Calculated properties

With r2SCAN+rVV10, we obtain for the V_S + 2F defect close to the a-HfO$_{2}$/1L-WS$_{2}$ interface (located in the single layer of WS$_{2}$, 1.5 Å off interface #1) (remark: one site in one model; one charge is only metastable; a nearby site is lower; a lower state of another sort isn't counted; includes a wider rearrangement of the stack; the same calculation in HSE06 missed its lab check) a transition level above valence band of monolayer WS2 (-2/-3) of 2.13 eV.